Calculated properties

Task: estimate the DFT (r2SCAN) result for tetragonal Li6 Si1 Ti1 (space group P4/mbm, #127).
Answer: magnetic moment per atom 0.00 μB per atom